## BaCaLi2P2 (P-3m1)
HISS results
calculated direct band gap: 2.011 eV
hole conductivity effective mass (directional harmonic mean): 0.281 m₀

## Ca2HgNSb (P4/mmm)
PBEsol results
remark: without LO-TO splitting
ω_max(Γ): 418 cm-1